| Compound | Symmetry | Functional | Result |
|---|---|---|---|
| cubic cesium sodium cerium bromide (Cs2NaCeBr6) | Fm-3m | r2SCAN+U shifted to the HSE06 gap | static index of refraction (electronic only) 1.63; high-frequency dielectric constant 2.64; index of refraction at 589 nm 1.64; Abbe's number 51; photon energy hν at the 1 per micron onset of direct absorption 6.11 eV; calculated onset energy in excess of the band gap E_g 1.30 eV |
| orthorhombic rubidium protactinium plutonium oxide (RbPaPuO6) | Imma | r2SCAN | Pu 6d orbital occupancy per atom 1.5; Pu 6d-band center vs. VBM (occupied states) -3.99 eV; Pu 5f orbital occupancy per atom 4.7; Pu 5f-band center vs. VBM (occupied states) -2.14 eV; O 2p orbital occupancy per atom 4.5; O 2p-band center vs. VBM (occupied states) -2.91 eV |
| tetragonal gold aluminum telluride (AuAlTe2) | P4_2/m | r2SCAN+rVV10 | enthalpy of formation -0.28 eV per atom |
| monoclinic Zr4Cu2In5 intermetallic | P2/m | r2SCAN | In 5p orbital occupancy per atom 2.2; occupied In 5p band center relative to the Fermi level -2.79 eV |
| LiGaGe | P63mc | r2SCAN | solar absorptance α_s (opaque) 49 %; daylight transmittance of a 10 nm film 13 %; hyperbolic bandwidth 0.00 eV; absorptive part ε_2 of the interband dielectric function averaged from 800 to 2500 nm 4.4 |
| rhombohedral YTa2Co9 intermetallic | R-3m | r2SCAN | Fermi-level density of states g(E_F) in the presence of SOC 1.13 per eV per atom; binding energy per atom relative to free atoms (SOC included) 5.13 eV per atom |
| monoclinic cesium samarium actinium selenide (Cs3Sm2AcSe6) | C2/m | r2SCAN+rVV10 | nearest-neighbour bond length d(Sm–Se) 2.95 Å; nearest-neighbour bond length d(Ac–Se) 3.10 Å; nearest-neighbour bond length d(Cs–Se) 3.53 Å |
| C3H4EuN4O3 | P21/c | r2SCAN+rVV10 | ⟨V_Bader⟩(Eu) 18.2 Å3; ⟨V_Bader⟩(C) 5.6 Å3; ⟨V_Bader⟩(O) 16.5 Å3; ⟨V_Bader⟩(N) 17.8 Å3; ⟨V_Bader⟩(H) 3.0 Å3 |
| orthorhombic Y6MgRu5 intermetallic | Immm | r2SCAN | reflectance at a wavelength of 450 nm 39 %; reflectance at a wavelength of 550 nm 46 %; reflectance at a wavelength of 633 nm 54 %; reflectance at a wavelength of 650 nm 55 % |
| Co2Ir | Cmcm | r2SCAN | volume 12.2 Å3/atom |
| monoclinic Ba5N6Si2 | C2/m | r2SCAN | calculated bandgap 1.29 eV |
| triclinic C3H4N4 | P-1 | r2SCAN+rVV10 | stiffness matrix element C24 -1.0 GPa; stiffness matrix element C25 -6.7 GPa; stiffness matrix element C26 10.1 GPa; stiffness matrix element C34 0.3 GPa; stiffness matrix element C35 -3.0 GPa; stiffness matrix element C36 -1.8 GPa |